| compound | system | method | remark | activation energy of the reaction from the adsorbed state, from the local Arrhenius slope at 250 °C [eV] | log10(k/s⁻¹) from the adsorbed state at 250 °C | decadic logarithm of the reverse reaction rate constant, k in s⁻¹, at 250 °C | log10 of the reaction probability at 250 °C |
|---|---|---|---|---|---|---|---|
| amorphous SiO2 with 4.1 OH per nm² | reaction O-H* + Hf(NMe2)4 → O-Hf(NMe2)3* + HNMe2 (Hf(NMe2)4 = tetrakis(dimethylamido)hafnium) at a full inhibitor layer of methanesulfonic acid (bound by MeSO3H + OH* → CH3SO3* + H2O; 3.4 per nm²), less one molecule per cell,, 1.45 nm² cell, gas at 10 Pa | transition-state theory on rev-vdW-DF2//r2SCAN+rVV10 | not checked against measurements; an unconfirmed saddle; one patch of a glass that a learned potential made; the slab has a lower form; with estimated vibrations | 0.10 | 12.1 | 11.1 | -5.6 |